r2SCAN and HSE06 run on SrN (strontium mononitride) (C2/m) finished: band center of the strongest IR absorption = 276 cm-1, absolute infrared intensity of the most intense band = 464 km/mol, total IR intensity = 1230 km/mol, highest infrared-active longitudinal optical mode frequency = 450 cm-1
r2SCAN and r2SCAN+rVV10 run on AgC₃N₂H₆S (P1̄) finished: optical permittivity ε_opt = 3.22, ionic permittivity = 1.40, refractive index = 1.79, refractive index anisotropy (Δn) = 0.294, reflectivity below the band gap = 0.081, electronic part of the polarisability (αel) = 14.0 Å³ per formula unit
r2SCAN + SOC run on LiErGe (P6̄2m), p-type transport (remark: The undoped crystal's own electrons and holes change the coefficient by 10 μV/K or more up to 10²⁰ per cm³ at 300 K, up to 10²⁰ at 600 K and up to 10²¹ at 900 K, and the second set's often at heavier doping and lower temperature too. Those values, of which some even have their sign reversed, hang on the overlap, and on giving electrons and holes the same relaxation time. r2SCAN can close a real gap. In the DFT code and without spin-orbit coupling, HSE06 gives these bands no gap) finished: thermoelectric power (TEP) at 900 K with doping of 1e+18 per cubic centimetre = -24 μV K⁻¹, thermoelectric power (TEP) at 900 K with doping of 1e+19 per cubic centimetre = -22 μV K⁻¹, thermoelectric power (TEP) at 900 K with doping of 1e+20 per cubic centimetre = 1 μV K⁻¹, thermoelectric power (TEP) at 900 K with doping of 1e+21 per cubic centimetre = 83 μV K⁻¹
r2SCAN run on ZnO (zinc oxide) (P3m1), at 300 K finished: cubic force at classical thermal amplitudes (% of harmonic) = 22, percentage contribution of four-phonon processes to the scattering of heat-carrying phonons = 15, tunnelling contribution as a percentage of thermal conductivity = 2